DFT results

Within MACE-MPA-0 (machine-learned potential), a neutral Cr-on-Ni antisite defect in Cr<sub>2</sub>NiB<sub>2</sub> in #127 (40-atom host supercell, chemical potentials taken from the elemental phases) is found to have a formation energy of -0.23 eV.
Co2Pt2Ni5 in C2/m was studied in PBEsol, where its volume equals 11.6 Å³ per atom.